First-principles data

Compound & Symmetry & Case & Functional & Remark & Result \\
\hline
fluorite-type Al2Pt & - & - & sX-LDA & - & density of states within about 0.2 eV of the Fermi level 0.341 states/eV per atom; mean Fermi velocity 11.65 10⁵ m/s \\
AlCuNiZr(110) surface & F-43m, #216 & 6.5 Å film & DFT (r2SCAN) & - & density of states within about 0.2 eV of the Fermi level 0.631 states/eV per atom \\
Rh2Ta(100) surface & Cmmm, #65 & 7.8 Å film & DFT (r2SCAN) & - & density of states within about 0.2 eV of the Fermi level 0.799 states/eV per atom \\
CSe3Ta3 & R-3, #148 & ultrathin sheet, 1 layer & vdW-DF3-opt2 & doubtful: the average over energy may be far from the value at the Fermi level itself, and can even change the other way & density of states within about 0.2 eV of the Fermi level 0.351 states/eV per atom \\
AsCuGeZr(100) surface & P4/nmm, #129 & 7.4 Å film & DFT (LDA) & - & density of states within about 0.2 eV of the Fermi level 0.549 states/eV per atom \\
As2In2Mg & P63/mmc, #194 & - & hybrid DFT (HSE06) & - & density of states within about 0.2 eV of the Fermi level 0.046 states/eV per atom \\
BMoTa(001) surface & Cmcm, #63 & 7.9 Å film & rev-vdW-DF2 & - & density of states within about 0.2 eV of the Fermi level 0.705 states/eV per atom \\
Ca2CuPd2 & - & thin film exposing the (100) face, about 7 Å thick (on the ordered crystal's own axes) & DFT (r2SCAN) & - & density of states within about 0.2 eV of the Fermi level 0.378 states/eV per atom \\
Pd2Ni & Immm & - & hybrid DFT (HSE06) & - & density of states within about 0.2 eV of the Fermi level 0.458 states/eV per atom; spin polarisation near the Fermi level -56.56 %; largest spin moment on one atom 1.381 μB \\
MgRu2Sc3 & P4/mmm, #123 & - & optPBE-vdW & doubtful & density of states within about 0.2 eV of the Fermi level 0.640 states/eV per atom \\
MnPdTe2 & R3m, #160 & - & PBEsol+SOC & - & density of states within about 0.2 eV of the Fermi level 0.462 states/eV per atom; largest spin moment on one atom 3.631 μB; largest orbital moment on one atom, in size 0.027 μB \\
AuCu8Ni2(001) surface & C2/m, #12 & 11.0 Å film & DFT (PBEsol) & - & density of states within about 0.2 eV of the Fermi level 0.479 states/eV per atom \\
Mg4Rh2SnGe & P-6m2 & (11-20) surface, 4.4 Å film & DFT (PBEsol) & - & density of states within about 0.2 eV of the Fermi level 0.790 states/eV per atom \\
Co4Fe(10-11) surface & P-3m1, #164 & 8.5 Å film & BEEF-vdW & - & density of states within about 0.2 eV of the Fermi level 1.005 states/eV per atom; spin polarisation near the Fermi level -71.75 %; largest spin moment on one atom 2.752 μB \\
Si4Ti3Zr2(010) surface & P21/c, #14 & 10.2 Å film & DFT (r2SCAN) & - & density of states within about 0.2 eV of the Fermi level 0.711 states/eV per atom \\
Nb5V(010) surface & C2/m, #12 & 20.4 Å film & hybrid DFT (HSE06) & - & density of states within about 0.2 eV of the Fermi level 1.124 states/eV per atom \\
Ni3Pd(010) surface & C2/m, #12 & 6.4 Å film & hybrid DFT (HSE06) & doubtful: the cells may be in different spin or electronic states, so their differences needn't come from the stated change & density of states within about 0.2 eV of the Fermi level 0.160 states/eV per atom; spin polarisation near the Fermi level 33.23 %; largest spin moment on one atom 1.204 μB \\
Sr3Ca4 & I4/mmm & (101) surface, 9.0 Å film & DFT (PBEsol) & - & density of states within about 0.2 eV of the Fermi level 1.485 states/eV per atom \\
BiSb2Te4 & R-3m, #166 & ultrathin sheet, 2 layers & rVV10 & - & density of states within about 0.2 eV of the Fermi level 0.431 states/eV per atom \\
Mo4Ta5 & I4/mmm, #139 & - & hybrid DFT (HSE06) & - & density of states within about 0.2 eV of the Fermi level 0.566 states/eV per atom \\
Ni2Si(100) surface & P4/nmm, #129 & 15.3 Å film & DFT (r2SCAN) & - & density of states within about 0.2 eV of the Fermi level 0.279 states/eV per atom \\
Ba3CaMg(001) surface & Cmcm, #63 & 9.3 Å film & DFT (PBEsol) & - & density of states within about 0.2 eV of the Fermi level 1.649 states/eV per atom \\
Mn4AlSnC2 & P-6m2 & (11-20) surface, 4.4 Å film & DFT (r2SCAN) & not the ground state & density of states within about 0.2 eV of the Fermi level 0.408 states/eV per atom; spin polarisation near the Fermi level -17.42 %; largest spin moment on one atom 3.182 μB \\
N2Nb3(10-11) surface & R-3c, #167 & 8.7 Å film & TM & - & density of states within about 0.2 eV of the Fermi level 0.485 states/eV per atom \\